First-principles data

We ran HSE06 hybrid DFT on the (010) surface of TiTaMo4 in Cmmm (19.1 Å film) (remark: doubtful: it includes the strain energy of another functional's geometry) and found that its γ_surf is 4.36 J/m^2.
We ran GGA-PBEsol on a (110)-oriented surface of V3CoNi2 intermetallic in No. 123 (5.3 Å film) and found that its calculated E_gap is 0.00 eV.
When Ta2Co3Ni3Al4 in I4/mmm is calculated with r2SCAN meta-GGA (remark: doubtful: the average over energy may be far from the value at the Fermi level itself, and can even change the other way), the density of states within about 0.4 eV of the Fermi energy is 0.644 states/eV per atom.
When a (110)-oriented surface of LaSc2Al3 intermetallic in No. 123 (4.9 Å film) is calculated with HSE06 hybrid DFT, the workfunction is 3.11 eV.